Simulation summary

(100)-oriented NdZnGa3 surface (space group No. 119)
functional: r2SCAN
surface energy: 0.93 J/m²

(210)-oriented Mg4Se3S surface (space group No. 215)
functional: r²SCAN+rVV10
surface energy: 0.98 J/m²

(221)-oriented MgZr3N surface (space group No. 221)
functional: r2SCAN
surface energy: 1.97 J/m²

(120)-oriented Lu4MgGe4 surface (space group No. 62)
functional: r2SCAN
surface energy: 1.23 J/m²